{"formula": "Tl2SnPbI6", "sg": "P4/m, #83", "xc": "DFT-PBE", "mean electron effective mass [m_e]": 0.16}
{"formula": "HfZr2TiO8", "sg": "I-42m", "case": "+1.6% uniaxial strain along [001]", "xc": "DFT-PBE", "remark": "doubtful", "mean electron effective mass [m_e]": 3.06}
{"formula": "Ge4SSe2Te", "sg": "Pm", "xc": "rVV10", "remark": "doubtful", "mean electron effective mass [m_e]": 0.31}
{"formula": "BaCaHf2O6", "sg": "P4/mmm, #123", "xc": "DFT-PBE", "mean electron effective mass [m_e]": 0.49}
{"formula": "Li2SrSnS4", "sg": "I-42m", "case": "at 1 GPa", "xc": "PBE+D3", "mean electron effective mass [m_e]": 0.76}
{"formula": "TiSiO4", "sg": "P-3m1, #164", "xc": "GLLB-SC", "mean electron effective mass [m_e]": 1.54}
{"formula": "Hf8O13", "sg": "R-3", "case": "-1.6% biaxial strain in the (10-10) plane", "xc": "DFT-PBE", "remark": "doubtful", "mean electron effective mass [m_e]": 0.58}
{"formula": "LiCuO", "sg": "Cmme, #67", "xc": "DFT-PBE", "mean electron effective mass [m_e]": 0.54}
{"formula": "beta-Zn2P2O7", "sg": "C2/m, #12", "case": "at 3 GPa", "xc": "DFT-PBE", "mean electron effective mass [m_e]": 0.42}
{"formula": "HfSiC2", "sg": "R3m, #160", "xc": "DFT (LDA)", "remark": "doubtful", "mean electron effective mass [m_e]": 0.45}
{"formula": "alpha-NaS", "case": "+1% biaxial strain in the (0001) plane", "xc": "DFT (LDA)", "mean electron effective mass [m_e]": 0.36}
{"formula": "CsInO2", "sg": "P6_3/mmc, #194", "case": "at 4 GPa", "xc": "DFT (LDA)", "mean electron effective mass [m_e]": 0.30}
{"formula": "Sr2ZrSnO6", "sg": "C2/m, #12", "case": "+0.75% biaxial strain in the (001) plane", "xc": "DFT-PBE", "mean electron effective mass [m_e]": 0.49}
{"formula": "HfZrGe2O8", "sg": "I-4m2", "xc": "DFT-PBE", "mean electron effective mass [m_e]": 0.49}
{"formula": "GeSiO4", "sg": "Imm2, #44", "xc": "DFT-PBEsol", "mean electron effective mass [m_e]": 0.62}
{"formula": "SiO2", "sg": "Cmcm, #63", "case": "+1% biaxial strain in the (100) plane, other dimensions held", "experiment": "SiO2 (amorphous): electron mass 0.5 m_e (film, tunnelling effective mass, thermally grown thin oxide, Fowler-Nordheim tunnelling)", "xc": "DFT-PBEsol", "mean electron effective mass [m_e]": 0.61}